Computed values

Calculations on oxygen at a Σ7 (321)[-111] symmetrical tilt grain boundary in body-centered cubic molybdenum (solute in interstitial positions, 5.38 per nm² of boundary area) with PBEsol + Landauer transport (remark: the same calculation in r2SCAN missed its lab check on pure metals' clean boundaries; may not be converged) yield a ΔγGB (specific resistance change from the clean GB) of 0.326 fΩ m², an area-specific resistance of 1.06 fΩ m², a R̄ of 56.7 % and a Landauer G/A of 0.5328 ×10¹⁵ S/m².
With LAK + Landauer transport, we obtain for Cl in fcc Cu (at the Σ3 (112)[1-10] STGB) (substitutional solute on the Cu site, 1.6 atoms nm⁻²) (remark: the same calculation in r2SCAN missed its lab check on pure metals' clean boundaries; may not be converged) a ΔγGB (specific resistance change from the clean GB) of 0.258 fΩ m², an area-specific resistance of 0.367 fΩ m², a R̄ of 29.2 % and a Landauer G/A of 0.7959 ×10¹⁵ S/m².
With LAK + Landauer transport, we obtain for hcp Ru asymmetric 86° GB (8 -9 1 5)/(4 -3 -1 -15) with interstitial O (MLFF-screened site, rank 136 out of 143 counting from the most stable, areal solute concentration 0.97 atoms/nm²) (remark: the same calculation in r2SCAN missed its lab check on pure metals' clean boundaries) a ΔγGB (specific resistance change from the clean GB) of 0.030 fΩ m², an area-specific resistance of 0.852 fΩ m², an electron reflection coefficient R (mean), (8 -9 1 5) side incidence of 55.4 %, an electron reflection coefficient R (mean), (4 -3 -1 -15) side incidence of 61.3 % and a Landauer G/A of 0.6848 ×10¹⁵ S/m².